We ran DFT-r2SCAN on Mo$_{2}$YLaC$_{3}$ (Cm) and found that its unscreened Drude plasma energy is 2.44 eV, its minimum unscreened plasma energy over polarizations is 2.16 eV, its energy of the lowest-lying plasmon is 14.71 eV, its solar-weighted absorptance of an optically thick sample is 54 %, its light transmittance τ$_{v}$ of a 10 nm layer is 32 % and its hyperbolic bandwidth is 0.00 eV.
We ran DFT-r2SCAN on AlAg$_{6}$F$_{8}$ (P-3m1) and found that its unscreened Drude plasma energy is 2.35 eV, its minimum unscreened plasma energy over polarizations is 1.54 eV, its energy of the lowest-lying plasmon is 1.45 eV, its interband absorption onset energy is 2.76 eV, its optical transparency window width ΔE above the plasmon is 1.30 eV and its solar-weighted absorptance of an optically thick sample is 75 %.
When GaZnCu$_{3}$ (Cmcm) is calculated with DFT-r2SCAN, the unscreened Drude plasma energy is 8.20 eV, the minimum unscreened plasma energy over polarizations is 7.48 eV, the energy of the lowest-lying plasmon is 13.97 eV, the negative of the ratio of the real to the imaginary part of the permittivity at 633 nm is 2.1, the solar-weighted absorptance of an optically thick sample is 22 % and the light transmittance τ$_{v}$ of a 10 nm layer is 43 %.
When CrW$_{4}$Nb (P4/mmm) is calculated with DFT-r2SCAN, the unscreened Drude plasma energy is 6.65 eV, the minimum unscreened plasma energy over polarizations is 6.16 eV, the solar-weighted absorptance of an optically thick sample is 36 %, the light transmittance τ$_{v}$ of a 10 nm layer is 16 %, the hyperbolic bandwidth is 0.00 eV and the average interband dielectric loss factor ε″ over the 800–2500 nm band is 35.
When Mg3Ga2Al2 (Immm) is calculated with DFT-r2SCAN, the unscreened Drude plasma energy is 8.03 eV, the energy of the lowest-lying plasmon is 13.53 eV, the negative of the ratio of the real to the imaginary part of the permittivity at 633 nm is 1.0, the solar-weighted absorptance of an optically thick sample is 18 %, the light transmittance τ$_{v}$ of a 10 nm layer is 12 % and the hyperbolic bandwidth is 0.00 eV.
When LuRh (Pm-3m) is calculated with DFT-r2SCAN, the unscreened Drude plasma energy is 5.02 eV, the energy of the lowest-lying plasmon is 11.64 eV, the negative of the ratio of the real to the imaginary part of the permittivity at 633 nm is 0.60, the solar-weighted absorptance of an optically thick sample is 39 %, the light transmittance τ$_{v}$ of a 10 nm layer is 45 % and the average interband dielectric loss factor ε″ over the 800–2500 nm band is 34.
We ran DFT-r2SCAN on Mn$_{3}$Zr$_{3}$Ge$_{2}$Si (P-62m) and found that its unscreened Drude plasma energy is 2.10 eV, its minimum unscreened plasma energy over polarizations is 1.57 eV, its energy of the lowest-lying plasmon is 17.94 eV, its solar-weighted absorptance of an optically thick sample is 48 %, its light transmittance τ$_{v}$ of a 10 nm layer is 24 % and its hyperbolic bandwidth is 0.00 eV.
When IrCeGeH (P-6m2) is calculated with DFT-r2SCAN, the unscreened Drude plasma energy is 3.86 eV, the minimum unscreened plasma energy over polarizations is 1.55 eV, the energy of the lowest-lying plasmon is 15.29 eV, the negative of the ratio of the real to the imaginary part of the permittivity at 633 nm is 0.31, the solar-weighted absorptance of an optically thick sample is 43 % and the light transmittance τ$_{v}$ of a 10 nm layer is 33 %.